Relaxed structures from a DFT study of these cases:
- bis(acetylacetonato)dicarbonylruthenium adsorbed on amorphous Si3N4 with 4.3 NH2 and 4.3 NH per nm²
- the reaction N-H* + Ru(acac)2(CO)2 → N-Ru(acac)(CO)2* + Hacac (Ru(acac)2(CO)2 = bis(acetylacetonato)dicarbonylruthenium) on amorphous Si3N4 with 4.3 NH2 and 4.3 NH per nm²
- the reaction Ru(acac)2(CO)2 → RuC12H14O6* (in which the surface's Si-N bond parts; Ru(acac)2(CO)2 = bis(acetylacetonato)dicarbonylruthenium) on amorphous Si3N4 with 4.3 NH2 and 4.3 NH per nm²
- the reaction Ru(acac)2(CO)2 → Ru(acac)2(CO)* + CO (Ru(acac)2(CO)2 = bis(acetylacetonato)dicarbonylruthenium) on amorphous Si3N4 with 4.3 NH2 and 4.3 NH per nm²

They can include metastable forms and reference structures, such as a clean host or a free molecule. Learned potentials proposed many of the starting structures, and made any amorphous part.

A slab (C12H70N92O6RuSi62), relaxed in r2SCAN+rVV10 with the first 78 atoms held:
243
Lattice="14.8504 0 0 -0.2059 15.6823 0 0 0 32.5" pbc="T T F"
H 13.02 4.703 6
H 5.492 12.544 6
H 11.577 2.737 6.169
H 2.224 5.796 6.18
H 4.048 10.578 6.169
H 9.546 13.637 6.18
H 4.895 0.087 6.398
H 6.408 2.757 6.418
H 12.217 7.928 6.398
H 13.73 10.598 6.418
H 0.223 4.558 6.589
H 7.545 12.399 6.589
H 4.157 3.87 6.727
H 11.479 11.711 6.727
H 0.017 7.137 6.786
H 7.34 14.978 6.786
Si 12.192 3.86 6.898
Si 4.664 11.701 6.898
H 9.923 7.277 7.009
H 2.395 15.118 7.009
H 13.265 0.943 7.178
H 5.736 8.784 7.178
N 12.342 7.451 7.282
N 4.814 15.292 7.282
H 1.965 1.413 7.474
N 8.97 2.868 7.483
N 0.587 4.529 7.536
Si 2.178 5.07 7.478
H 9.287 9.254 7.474
N 1.441 10.709 7.483
N 7.909 12.37 7.536
Si 9.501 12.911 7.478
N 3.631 4.099 7.553
H 8.647 6.42 7.608
H 5.314 6.986 7.606
N 10.953 11.94 7.553
H 1.118 14.262 7.608
H 12.636 14.827 7.606
Si 7.124 2.7 7.714
N 10.98 4.927 7.706
Si 14.446 10.541 7.714
N 3.452 12.768 7.706
N 5.484 6.014 7.828
N 12.807 13.855 7.828
Si 10.975 6.671 7.867
Si 13.918 7.426 7.882
Si 3.447 14.512 7.867
Si 6.389 15.267 7.882
N 8.33 5.551 8.019
N 0.802 13.392 8.019
N 13.073 3.293 8.276
N 5.545 11.134 8.276
N 2.119 1.667 8.433
Si 9.514 4.366 8.401
N 9.441 9.508 8.433
Si 1.986 12.207 8.401
N 6.909 1.189 8.522
Si 13.011 1.568 8.501
N 14.232 9.03 8.522
Si 5.483 9.41 8.501
Si 4.238 5.205 8.708
Si 11.56 13.046 8.708
Si 14.318 4.451 8.774
Si 6.811 5.541 8.783
N 2.79 6.118 8.84
Si 6.79 12.292 8.774
Si 14.133 13.382 8.783
N 10.112 13.959 8.84
Si 9.845 1.893 8.914
N 6.641 3.792 8.904
Si 2.317 9.734 8.914
N 13.964 11.633 8.904
N 11.346 1.037 8.985
N 3.818 8.878 8.985
N 14.023 6.166 9.137
N 6.495 14.007 9.137
N 10.729 7.092 9.543
N 3.201 14.934 9.543
Si 3.139 1.026 9.628
N 14.387 1.174 9.561
Si 0.964 2.196 9.615
Si 10.457 8.867 9.638
N 6.858 9.005 9.559
Si 8.28 10.033 9.613
N 9.858 3.392 9.787
Si 2.9 7.545 9.838
N 2.333 11.231 9.787
Si 10.227 15.387 9.837
N 9.03 0.709 9.893
N 1.498 8.55 9.89
N 4.624 1.683 9.998
Si 5.544 3.095 10.039
N 0.449 3.793 9.997
N 11.928 9.546 10.043
Si 12.874 10.94 10.041
N 7.769 11.629 9.994
Si 7.383 1.082 10.216
Si 14.702 8.928 10.222
N 4.678 4.533 10.344
N 6.423 6.382 10.317
N 11.999 12.373 10.341
N 13.726 14.238 10.311
N 2.15 1.867 10.807
Si 13.798 6.343 10.823
N 9.457 9.701 10.81
Si 6.269 14.181 10.823
Si 14.511 0.035 10.893
Si 6.986 7.87 10.898
N 6.792 2.481 11.094
Si 11.026 6.262 11.108
N 14.105 10.323 11.1
Si 3.495 14.095 11.098
N 13.674 7.95 11.247
N 6.359 0.11 11.254
N 12.511 5.323 11.28
N 4.979 13.161 11.265
Si 10.184 3.414 11.446
Si 5.723 5.366 11.511
N 3.515 7.366 11.457
Si 2.649 11.252 11.451
Si 13.033 13.216 11.505
N 10.848 15.21 11.456
Si 4.928 1.01 11.613
Si 0.706 4.342 11.62
N 0.395 5.977 11.593
N 8.427 7.304 11.62
Si 12.262 8.867 11.643
Si 8.024 12.176 11.619
N 7.713 13.81 11.591
N 0.897 15.151 11.604
N 11.711 2.651 11.81
N 9.959 5.092 11.765
N 4.178 10.501 11.832
N 2.424 12.932 11.754
N 11.078 7.674 12.149
N 3.548 15.51 12.136
N 2.309 4.328 12.24
N 9.632 12.165 12.229
N 13.691 0.744 12.27
Si 11.939 0.943 12.27
Si 2.693 2.663 12.26
N 6.16 8.582 12.264
Si 4.408 8.785 12.273
Si 10.013 10.499 12.257
N 14.479 12.595 12.343
Si 12.735 3.965 12.389
N 7.165 4.749 12.379
Si 8.52 5.779 12.429
Si 5.208 11.819 12.395
Si 0.985 13.621 12.408
N 9.088 2.654 12.519
Si 7.448 3.065 12.541
Si 3.105 5.921 12.541
H 0.526 6.472 12.467
N 1.551 10.484 12.512
Si 10.419 13.763 12.534
H 7.854 14.297 12.47
N 4.341 2.334 12.583
N 14.401 3.464 12.581
Si -0.089 10.907 12.559
N 6.87 11.298 12.576
N 11.672 10.176 12.663
Si 2.144 0.114 12.828
Si 9.463 7.956 12.844
N 4.755 5.66 12.898
N 12.066 13.495 12.903
Si 14.699 1.879 13.224
H 9.499 2.051 13.223
Si 7.164 9.719 13.226
H 1.981 9.89 13.215
N 1.622 1.699 13.314
N 8.946 9.541 13.321
H 4.799 2.592 13.451
H 5.087 5.183 13.724
H 11.766 10.001 13.663
H 12.318 12.861 13.652
N 9.447 14.336 13.816
N 11.335 0.929 13.904
N 2.154 6.458 13.857
N 8.995 6.637 13.883
N 3.788 8.761 13.901
N 1.474 14.478 13.863
N 6.75 2.491 14.028
N 12.283 4.485 13.97
N 4.787 12.418 13.953
H 11.32 4.76 14.107
N 14.206 10.284 14.062
H 3.866 12.815 14.071
H 9.485 15.288 14.143
H 6.846 1.502 14.224
H 2.128 7.413 14.176
H 11.565 0.089 14.425
H 11.73 1.712 14.416
H 1.567 5.816 14.363
H 13.548 7.833 14.415
H 4.015 7.911 14.407
H 4.22 9.522 14.419
H 8.915 13.703 14.388
H 9.55 6.265 14.64
H 11.936 7.194 14.638
H 13.498 10.779 14.59
H 2.05 14.095 14.598
H 12.6 3.888 14.723
H 0.084 9.988 14.697
H 5.055 11.857 14.749
N 14.065 1.814 14.839
H 7.051 3.008 14.845
N 6.495 9.63 14.819
H 13.58 14.196 14.818
H 13.863 0.873 15.154
C 12.843 7.468 15.17
H 6.378 8.68 15.151
H 14.701 2.231 15.509
H 7.03 10.144 15.506
O 8.595 11.83 15.534
H 14.622 12.971 15.478
H 13.27 6.587 15.643
O 11.629 9.357 15.842
C 13.923 13.758 15.761
C 9.536 11.4 16.035
O 12.367 12.033 16.079
C 12.583 8.564 16.152
H 14.443 14.524 16.332
C 12.771 13.169 16.509
Ru 10.973 10.869 17.078
C 13.408 8.649 17.283
H 14.175 7.891 17.364
C 12.223 13.881 17.58
H 12.677 14.838 17.798
C 9.849 9.696 17.977
C 13.381 9.621 18.284
O 12.533 10.566 18.388
O 10.518 12.398 18.37
C 11.163 13.495 18.408
O 9.158 8.963 18.525
H 0.305 8.81 19.222
H 9.665 14.739 19.259
C 14.421 9.597 19.368
H 0.074 10.565 19.4
C 10.691 14.436 19.479
H 11.316 15.322 19.556
H 13.929 9.462 20.333
H 10.672 13.913 20.436

A slab (C12H70N92O6RuSi62), relaxed in r2SCAN+rVV10 with the first 78 atoms held:
243
Lattice="14.8504 0 0 -0.2059 15.6823 0 0 0 32.5" pbc="T T F"
H 13.02 4.703 6
H 5.492 12.544 6
H 11.577 2.737 6.169
H 2.224 5.796 6.18
H 4.048 10.578 6.169
H 9.546 13.637 6.18
H 4.895 0.087 6.398
H 6.408 2.757 6.418
H 12.217 7.928 6.398
H 13.73 10.598 6.418
H 0.223 4.558 6.589
H 7.545 12.399 6.589
H 4.157 3.87 6.727
H 11.479 11.711 6.727
H 0.017 7.137 6.786
H 7.34 14.978 6.786
Si 12.192 3.86 6.898
Si 4.664 11.701 6.898
H 9.923 7.277 7.009
H 2.395 15.118 7.009
H 13.265 0.943 7.178
H 5.736 8.784 7.178
N 12.342 7.451 7.282
N 4.814 15.292 7.282
H 1.965 1.413 7.474
N 8.97 2.868 7.483
N 0.587 4.529 7.536
Si 2.178 5.07 7.478
H 9.287 9.254 7.474
N 1.441 10.709 7.483
N 7.909 12.37 7.536
Si 9.501 12.911 7.478
N 3.631 4.099 7.553
H 8.647 6.42 7.608
H 5.314 6.986 7.606
N 10.953 11.94 7.553
H 1.118 14.262 7.608
H 12.636 14.827 7.606
Si 7.124 2.7 7.714
N 10.98 4.927 7.706
Si 14.446 10.541 7.714
N 3.452 12.768 7.706
N 5.484 6.014 7.828
N 12.807 13.855 7.828
Si 10.975 6.671 7.867
Si 13.918 7.426 7.882
Si 3.447 14.512 7.867
Si 6.389 15.267 7.882
N 8.33 5.551 8.019
N 0.802 13.392 8.019
N 13.073 3.293 8.276
N 5.545 11.134 8.276
N 2.119 1.667 8.433
Si 9.514 4.366 8.401
N 9.441 9.508 8.433
Si 1.986 12.207 8.401
N 6.909 1.189 8.522
Si 13.011 1.568 8.501
N 14.232 9.03 8.522
Si 5.483 9.41 8.501
Si 4.238 5.205 8.708
Si 11.56 13.046 8.708
Si 14.318 4.451 8.774
Si 6.811 5.541 8.783
N 2.79 6.118 8.84
Si 6.79 12.292 8.774
Si 14.133 13.382 8.783
N 10.112 13.959 8.84
Si 9.845 1.893 8.914
N 6.641 3.792 8.904
Si 2.317 9.734 8.914
N 13.964 11.633 8.904
N 11.346 1.037 8.985
N 3.818 8.878 8.985
N 14.023 6.166 9.137
N 6.495 14.007 9.137
N 10.729 7.092 9.543
N 3.201 14.934 9.543
Si 3.139 1.026 9.628
N 14.387 1.172 9.562
Si 0.963 2.194 9.616
Si 10.457 8.867 9.637
N 6.859 9.006 9.558
Si 8.28 10.033 9.613
N 9.859 3.392 9.787
Si 2.9 7.545 9.838
N 2.331 11.231 9.787
Si 10.227 15.387 9.837
N 9.029 0.709 9.893
N 1.498 8.55 9.889
N 4.623 1.683 9.998
Si 5.544 3.095 10.04
N 0.449 3.792 9.997
N 11.929 9.546 10.038
Si 12.873 10.94 10.039
N 7.768 11.63 9.995
Si 7.382 1.082 10.216
Si 14.703 8.927 10.221
N 4.679 4.534 10.345
N 6.424 6.383 10.317
N 11.998 12.372 10.34
N 13.727 14.235 10.313
N 2.148 1.865 10.808
Si 13.8 6.343 10.823
N 9.458 9.702 10.81
Si 6.267 14.181 10.823
Si 14.51 0.033 10.894
Si 6.987 7.871 10.897
N 6.792 2.482 11.094
Si 11.028 6.264 11.107
N 14.103 10.322 11.1
Si 3.492 14.094 11.098
N 13.675 7.95 11.244
N 6.357 0.11 11.253
N 12.512 5.325 11.279
N 4.977 13.16 11.264
Si 10.185 3.416 11.447
Si 5.724 5.367 11.511
N 3.515 7.365 11.457
Si 2.646 11.249 11.451
Si 13.032 13.212 11.506
N 10.846 15.212 11.456
Si 4.926 1.01 11.613
Si 0.706 4.342 11.619
N 0.396 5.976 11.593
N 8.428 7.306 11.621
Si 12.268 8.872 11.639
Si 8.021 12.176 11.62
N 7.71 13.811 11.592
N 0.895 15.148 11.608
N 11.711 2.654 11.815
N 9.96 5.095 11.764
N 4.175 10.499 11.833
N 2.421 12.93 11.756
N 11.081 7.678 12.149
N 3.547 15.509 12.136
N 2.309 4.327 12.24
N 9.629 12.167 12.229
N 13.69 0.743 12.271
Si 11.938 0.944 12.271
Si 2.692 2.661 12.261
N 6.16 8.582 12.262
Si 4.408 8.785 12.273
Si 10.012 10.502 12.256
Si 12.737 3.969 12.39
N 7.167 4.751 12.379
Si 8.523 5.781 12.43
Si 5.206 11.818 12.396
N 14.476 12.59 12.351
Si 0.983 13.618 12.412
N 9.089 2.658 12.52
Si 7.448 3.067 12.541
Si 3.105 5.92 12.54
H 0.531 6.47 12.468
N 1.547 10.477 12.511
Si 10.416 13.765 12.534
H 7.849 14.297 12.472
N 4.34 2.332 12.584
N 14.402 3.463 12.581
Si -0.093 10.901 12.562
N 6.867 11.297 12.577
N 11.672 10.183 12.653
Si 2.143 0.112 12.829
Si 9.466 7.958 12.844
N 4.756 5.659 12.898
N 12.063 13.494 12.902
Si 14.698 1.879 13.224
H 9.499 2.052 13.222
Si 7.164 9.719 13.226
H 1.979 9.894 13.22
N 1.621 1.697 13.315
N 8.946 9.543 13.32
H 4.8 2.595 13.449
H 5.087 5.178 13.722
H 11.788 10.032 13.653
H 12.313 12.861 13.653
N 2.145 6.462 13.847
N 9.446 14.337 13.818
N 11.335 0.928 13.906
N 9.002 6.639 13.884
N 3.794 8.757 13.904
N 1.475 14.476 13.865
N 6.748 2.493 14.027
N 12.29 4.503 13.969
N 4.784 12.414 13.954
H 11.331 4.797 14.097
N 14.188 10.272 14.058
H 3.861 12.803 14.077
H 9.485 15.287 14.148
H 6.832 1.5 14.215
H 2.159 7.409 14.191
H 12.274 7.558 14.329
H 11.563 0.087 14.426
H 11.731 1.71 14.418
H 1.603 5.81 14.389
H 4.041 7.911 14.407
H 4.22 9.524 14.418
H 8.912 13.703 14.387
H 9.571 6.269 14.631
H 13.521 10.798 14.609
H 2.052 14.093 14.599
H 12.588 3.897 14.724
H 0.046 9.897 14.673
H 5.063 11.857 14.75
N 14.061 1.818 14.839
H 7.063 2.999 14.846
N 6.497 9.622 14.82
H 13.589 14.212 14.787
H 13.902 7.351 15.007
H 6.377 8.67 15.144
H 13.863 0.878 15.157
C 12.846 7.472 15.25
H 14.693 2.241 15.508
H 7.036 10.126 15.511
O 8.567 11.835 15.523
H 14.607 12.974 15.464
C 13.914 13.77 15.735
H 12.529 6.556 15.755
O 11.61 9.368 15.872
C 9.511 11.413 16.023
O 12.346 12.057 16.056
C 12.619 8.639 16.159
H 14.437 14.531 16.311
C 12.747 13.199 16.472
Ru 10.952 10.907 17.075
C 13.494 8.805 17.243
H 14.312 8.098 17.299
C 12.181 13.935 17.517
H 12.63 14.898 17.718
C 9.823 9.761 18.001
C 13.43 9.769 18.249
O 10.481 12.462 18.332
C 11.117 13.564 18.345
O 12.52 10.65 18.384
O 9.122 9.051 18.565
H 0.4 9.04 19.166
H 9.583 14.762 19.202
C 14.502 9.818 19.299
H 0.135 10.796 19.266
C 10.632 14.527 19.392
H 11.211 15.447 19.407
H 14.045 9.722 20.285
H 10.681 14.046 20.37

A slab (C12H70N92O6RuSi62), relaxed in r2SCAN+rVV10 with the first 78 atoms held:
243
Lattice="14.8504 0 0 -0.2059 15.6823 0 0 0 32.5" pbc="T T F"
H 13.02 4.703 6
H 5.492 12.544 6
H 11.577 2.737 6.169
H 2.224 5.796 6.18
H 4.048 10.578 6.169
H 9.546 13.637 6.18
H 4.895 0.087 6.398
H 6.408 2.757 6.418
H 12.217 7.928 6.398
H 13.73 10.598 6.418
H 0.223 4.558 6.589
H 7.545 12.399 6.589
H 4.157 3.87 6.727
H 11.479 11.711 6.727
H 0.017 7.137 6.786
H 7.34 14.978 6.786
Si 12.192 3.86 6.898
Si 4.664 11.701 6.898
H 9.923 7.277 7.009
H 2.395 15.118 7.009
H 13.265 0.943 7.178
H 5.736 8.784 7.178
N 12.342 7.451 7.282
N 4.814 15.292 7.282
H 1.965 1.413 7.474
N 8.97 2.868 7.483
N 0.587 4.529 7.536
Si 2.178 5.07 7.478
H 9.287 9.254 7.474
N 1.441 10.709 7.483
N 7.909 12.37 7.536
Si 9.501 12.911 7.478
N 3.631 4.099 7.553
H 8.647 6.42 7.608
H 5.314 6.986 7.606
N 10.953 11.94 7.553
H 1.118 14.262 7.608
H 12.636 14.827 7.606
Si 7.124 2.7 7.714
N 10.98 4.927 7.706
Si 14.446 10.541 7.714
N 3.452 12.768 7.706
N 5.484 6.014 7.828
N 12.807 13.855 7.828
Si 10.975 6.671 7.867
Si 13.918 7.426 7.882
Si 3.447 14.512 7.867
Si 6.389 15.267 7.882
N 8.33 5.551 8.019
N 0.802 13.392 8.019
N 13.073 3.293 8.276
N 5.545 11.134 8.276
N 2.119 1.667 8.433
Si 9.514 4.366 8.401
N 9.441 9.508 8.433
Si 1.986 12.207 8.401
N 6.909 1.189 8.522
Si 13.011 1.568 8.501
N 14.232 9.03 8.522
Si 5.483 9.41 8.501
Si 4.238 5.205 8.708
Si 11.56 13.046 8.708
Si 14.318 4.451 8.774
Si 6.811 5.541 8.783
N 2.79 6.118 8.84
Si 6.79 12.292 8.774
Si 14.133 13.382 8.783
N 10.112 13.959 8.84
Si 9.845 1.893 8.914
N 6.641 3.792 8.904
Si 2.317 9.734 8.914
N 13.964 11.633 8.904
N 11.346 1.037 8.985
N 3.818 8.878 8.985
N 14.023 6.166 9.137
N 6.495 14.007 9.137
N 10.729 7.092 9.543
N 3.201 14.934 9.543
Si 3.129 1.02 9.638
N 14.383 1.165 9.56
Si 0.956 2.191 9.612
Si 10.46 8.866 9.628
N 6.861 9.013 9.561
Si 8.285 10.036 9.616
N 9.848 3.39 9.789
Si 2.906 7.545 9.843
N 2.321 11.235 9.784
Si 10.219 15.386 9.84
N 9.022 0.717 9.899
N 1.502 8.552 9.898
N 4.608 1.693 9.989
Si 5.522 3.095 10.008
N 0.445 3.79 9.996
N 11.947 9.521 9.994
Si 12.863 10.935 10.037
N 7.77 11.633 9.999
Si 7.366 1.074 10.219
Si 14.705 8.924 10.215
N 4.678 4.539 10.337
N 6.425 6.395 10.304
N 12 12.375 10.343
N 13.747 14.225 10.316
N 2.126 1.853 10.811
Si 13.808 6.341 10.827
N 9.472 9.71 10.807
Si 6.276 14.174 10.823
Si 14.517 0.03 10.899
Si 7.001 7.876 10.9
N 6.683 2.448 11.144
Si 11.032 6.258 11.1
N 14.111 10.323 11.093
Si 3.508 14.132 11.118
N 6.348 0.094 11.231
N 12.518 5.322 11.268
N 13.685 7.951 11.256
N 4.988 13.172 11.302
Si 2.654 11.269 11.437
Si 10.181 3.416 11.452
Si 5.758 5.352 11.485
N 3.523 7.368 11.466
Si 13.046 13.209 11.509
N 10.834 15.202 11.456
Si 4.978 1.079 11.63
Si 0.7 4.333 11.621
N 0.402 5.972 11.603
N 8.448 7.301 11.599
Si 12.251 8.852 11.611
Si 8.025 12.176 11.625
N 7.724 13.814 11.594
N 0.899 15.147 11.626
N 11.706 2.652 11.812
N 9.971 5.092 11.757
N 4.172 10.492 11.785
N 2.44 12.947 11.76
N 11.084 7.67 12.145
N 3.558 15.566 12.144
N 2.307 4.312 12.233
N 9.627 12.162 12.249
N 13.682 0.737 12.265
Si 11.934 0.942 12.267
Si 2.658 2.634 12.277
N 7.196 4.731 12.317
N 6.172 8.587 12.27
Si 4.428 8.79 12.269
Si 10.013 10.496 12.263
Si 12.729 3.972 12.392
Si 8.534 5.774 12.417
Si 5.2 11.778 12.377
N 14.491 12.595 12.375
Si 0.998 13.623 12.429
N 9.082 2.669 12.53
Si 3.117 5.897 12.53
H 0.537 6.45 12.489
N 1.564 10.527 12.53
Si -0.082 10.914 12.535
Si 10.425 13.757 12.543
H 7.861 14.315 12.465
Si 7.438 3.042 12.566
N 14.393 3.456 12.579
N 11.665 10.178 12.575
N 6.862 11.302 12.584
N 4.305 2.319 12.69
H 4.754 3.221 12.823
Si 9.469 7.946 12.848
Si 2.146 0.112 12.852
N 4.756 5.508 12.854
N 12.078 13.494 12.895
H 9.462 1.943 13.129
Si 14.678 1.872 13.229
H 1.938 9.845 13.177
N 1.597 1.687 13.326
N 8.951 9.53 13.319
Si 7.184 9.721 13.277
H 12.135 10.469 13.424
H 12.426 13.055 13.734
H 5.173 5.48 13.769
N 2.201 6.494 13.841
N 11.306 0.929 13.889
N 8.983 6.635 13.863
N 3.861 8.834 13.919
N 9.473 14.305 13.851
N 1.483 14.469 13.885
N 6.859 2.331 14.008
N 12.281 4.539 13.951
N 14.072 10.322 14.018
N 4.666 12.081 14.008
H 11.354 4.919 14.081
H 3.737 12.482 14.072
H 5.888 2.214 14.247
H 2.397 7.42 14.2
H 14.129 9.318 14.152
H 9.462 15.258 14.175
H 3.988 9.775 14.287
H 11.547 0.101 14.422
H 11.669 1.727 14.4
H 8.937 13.656 14.403
H 1.811 5.851 14.512
H 4.349 8.2 14.544
H 5.297 12.652 14.557
H 2.057 14.091 14.624
H 12.565 3.976 14.741
H 12.618 7.166 14.719
N 14.027 1.808 14.831
H 7.461 2.33 14.816
H 9.333 6.335 14.76
H 14.454 10.767 14.844
H 6.456 6.795 14.871
N 6.719 9.584 14.914
H 13.863 0.866 15.164
H 5.924 10.095 15.264
H 10.724 11.673 15.253
H 8.973 11.411 15.392
H 14.623 2.271 15.508
H 12.018 9.799 15.519
H 7.457 9.533 15.604
H 6.658 5.236 15.661
C 6.222 6.231 15.78
C 12.788 7.321 15.789
H 5.142 6.153 15.911
H 13.653 7.976 15.911
C 9.925 11.366 15.925
C 11.298 9.286 16.142
H 12.996 6.354 16.239
C 11.579 7.943 16.427
C 10.123 9.974 16.45
H 9.874 12.06 16.768
C 6.871 6.949 16.922
O 8.143 6.918 16.917
O 10.9 7.163 17.171
O 9.16 9.528 17.159
H 4.998 7.542 17.708
C 6.066 7.609 17.858
Ru 9.335 7.824 18.335
C 6.498 8.381 18.94
O 7.699 8.579 19.313
C 9.371 6.294 19.382
C 10.469 8.677 19.534
H 4.459 8.845 19.499
H 5.632 10.163 19.711
C 5.479 9.085 19.791
O 9.39 5.347 20.029
O 11.157 9.206 20.283
H 5.633 8.818 20.837

A slab (C12H70N92O6RuSi62), relaxed in r2SCAN+rVV10 with the first 78 atoms held:
243
Lattice="14.8504 0 0 -0.2059 15.6823 0 0 0 32.5" pbc="T T F"
H 13.02 4.703 6
H 5.492 12.544 6
H 11.577 2.737 6.169
H 2.224 5.796 6.18
H 4.048 10.578 6.169
H 9.546 13.637 6.18
H 4.895 0.087 6.398
H 6.408 2.757 6.418
H 12.217 7.928 6.398
H 13.73 10.598 6.418
H 0.223 4.558 6.589
H 7.545 12.399 6.589
H 4.157 3.87 6.727
H 11.479 11.711 6.727
H 0.017 7.137 6.786
H 7.34 14.978 6.786
Si 12.192 3.86 6.898
Si 4.664 11.701 6.898
H 9.923 7.277 7.009
H 2.395 15.118 7.009
H 13.265 0.943 7.178
H 5.736 8.784 7.178
N 12.342 7.451 7.282
N 4.814 15.292 7.282
H 1.965 1.413 7.474
N 8.97 2.868 7.483
N 0.587 4.529 7.536
Si 2.178 5.07 7.478
H 9.287 9.254 7.474
N 1.441 10.709 7.483
N 7.909 12.37 7.536
Si 9.501 12.911 7.478
N 3.631 4.099 7.553
H 8.647 6.42 7.608
H 5.314 6.986 7.606
N 10.953 11.94 7.553
H 1.118 14.262 7.608
H 12.636 14.827 7.606
Si 7.124 2.7 7.714
N 10.98 4.927 7.706
Si 14.446 10.541 7.714
N 3.452 12.768 7.706
N 5.484 6.014 7.828
N 12.807 13.855 7.828
Si 10.975 6.671 7.867
Si 13.918 7.426 7.882
Si 3.447 14.512 7.867
Si 6.389 15.267 7.882
N 8.33 5.551 8.019
N 0.802 13.392 8.019
N 13.073 3.293 8.276
N 5.545 11.134 8.276
N 2.119 1.667 8.433
Si 9.514 4.366 8.401
N 9.441 9.508 8.433
Si 1.986 12.207 8.401
N 6.909 1.189 8.522
Si 13.011 1.568 8.501
N 14.232 9.03 8.522
Si 5.483 9.41 8.501
Si 4.238 5.205 8.708
Si 11.56 13.046 8.708
Si 14.318 4.451 8.774
Si 6.811 5.541 8.783
N 2.79 6.118 8.84
Si 6.79 12.292 8.774
Si 14.133 13.382 8.783
N 10.112 13.959 8.84
Si 9.845 1.893 8.914
N 6.641 3.792 8.904
Si 2.317 9.734 8.914
N 13.964 11.633 8.904
N 11.346 1.037 8.985
N 3.818 8.878 8.985
N 14.023 6.166 9.137
N 6.495 14.007 9.137
N 10.729 7.092 9.543
N 3.201 14.934 9.543
Si 3.138 1.026 9.628
N 14.387 1.172 9.561
Si 0.964 2.196 9.616
Si 10.46 8.867 9.628
N 6.861 9.008 9.557
Si 8.284 10.035 9.615
N 9.863 3.39 9.788
Si 2.902 7.545 9.838
N 2.331 11.231 9.789
Si 10.225 15.386 9.838
N 9.028 0.709 9.891
N 1.5 8.549 9.89
N 4.624 1.682 9.998
Si 5.543 3.095 10.039
N 0.451 3.793 9.995
N 11.945 9.524 9.998
Si 12.865 10.935 10.038
N 7.768 11.632 9.998
Si 7.382 1.083 10.216
Si 14.705 8.927 10.218
N 4.679 4.534 10.345
N 6.423 6.385 10.316
N 11.997 12.373 10.338
N 13.732 14.233 10.313
N 2.151 1.871 10.807
Si 13.799 6.345 10.823
N 9.47 9.707 10.807
Si 6.264 14.183 10.822
Si 14.515 0.033 10.893
Si 6.988 7.874 10.895
N 6.79 2.483 11.094
Si 11.023 6.261 11.101
N 14.108 10.324 11.097
Si 3.488 14.098 11.101
N 6.357 0.111 11.256
N 12.509 5.325 11.269
N 13.68 7.953 11.253
N 4.975 13.166 11.27
Si 10.188 3.417 11.451
Si 5.722 5.37 11.51
N 3.522 7.367 11.455
Si 2.65 11.256 11.454
Si 13.035 13.213 11.503
N 10.838 15.212 11.461
Si 4.924 1.011 11.614
Si 0.708 4.344 11.618
N 0.395 5.978 11.591
N 8.428 7.31 11.617
Si 12.25 8.856 11.615
Si 8.019 12.18 11.622
N 7.711 13.817 11.594
N 0.907 15.15 11.591
N 11.714 2.662 11.838
N 9.955 5.095 11.76
N 4.177 10.507 11.841
N 2.419 12.935 11.76
N 11.076 7.673 12.142
N 3.544 15.513 12.139
N 2.311 4.332 12.24
N 9.625 12.17 12.239
N 13.695 0.743 12.27
Si 11.942 0.945 12.279
Si 2.693 2.666 12.261
N 6.164 8.591 12.259
Si 4.413 8.79 12.273
Si 10.012 10.505 12.26
Si 12.741 3.986 12.398
N 7.166 4.753 12.376
Si 8.521 5.784 12.426
Si 5.202 11.829 12.409
N 14.476 12.6 12.368
Si 0.981 13.628 12.418
N 9.088 2.653 12.517
Si 7.45 3.07 12.536
Si 3.106 5.927 12.543
H 0.533 6.468 12.468
N 1.546 10.488 12.515
Si -0.089 10.917 12.544
Si 10.418 13.762 12.539
H 7.834 14.306 12.472
N 4.339 2.33 12.59
N 14.403 3.467 12.576
N 11.661 10.18 12.583
N 6.867 11.308 12.587
Si 2.134 0.116 12.832
Si 9.466 7.96 12.841
N 4.757 5.661 12.898
N 12.068 13.498 12.894
Si 14.698 1.887 13.221
H 9.501 2.063 13.231
Si 7.164 9.723 13.227
N 1.622 1.703 13.314
N 8.942 9.546 13.316
H 1.962 9.939 13.26
H 4.821 2.633 13.429
H 12.12 10.431 13.453
H 5.092 5.19 13.726
H 12.377 12.949 13.683
N 2.143 6.477 13.843
N 11.34 0.911 13.913
N 8.998 6.641 13.879
N 3.815 8.75 13.899
N 9.477 14.299 13.864
N 1.435 14.494 13.863
N 6.748 2.498 14.026
N 12.319 4.584 13.957
N 14.055 10.379 14.042
N 4.788 12.429 13.966
H 11.41 5.012 14.06
H 3.883 12.846 14.129
H 6.827 1.502 14.199
H 2.178 7.422 14.19
H 9.471 15.25 14.193
H 14.193 9.403 14.281
H 11.579 0.056 14.406
H 11.769 1.67 14.434
H 1.599 5.832 14.39
H 4.074 7.922 14.422
H 4.159 9.551 14.419
H 8.878 13.662 14.362
H 9.562 6.265 14.627
H 12.544 3.998 14.748
H 1.886 14.136 14.692
N 14.054 1.843 14.832
H 7.091 2.989 14.843
N 6.527 9.648 14.835
H 14.339 10.934 14.84
H 5.092 11.895 14.768
H 4.647 15.022 14.932
H 13.656 14.255 15.128
H 3.846 0.785 15.168
H 13.984 0.899 15.195
H 6.344 8.704 15.152
H 14.638 2.366 15.475
H 7.142 10.085 15.512
C 4.489 0.054 15.669
O 2.027 10.28 15.91
H 12.241 13.56 15.987
H 5.321 0.613 16.102
C 13.204 14.057 16.103
O 3.231 13.817 16.513
C 2.093 11.202 16.592
H 13.022 15.017 16.597
C 3.507 15.041 16.75
O 0.533 13.566 16.79
C 14.158 13.266 16.949
C 13.658 12.318 17.85
Ru 2.094 12.642 17.76
C 3.35 0.095 17.884
H 3.685 1.124 17.906
H 12.587 12.171 17.852
C 3.585 11.943 18.625
C 14.387 11.625 18.825
O 0.799 11.64 18.998
C 2.363 15.346 18.958
O 4.507 11.507 19.149
O 1.871 14.181 19.112
H 12.577 10.774 19.65
H 14.022 9.74 19.742
C 13.652 10.764 19.812
H 2.66 1.614 19.894
C 2.241 0.625 20.064
H 1.157 0.7 20.161
H 13.871 11.115 20.822
H 2.618 0.227 21.008
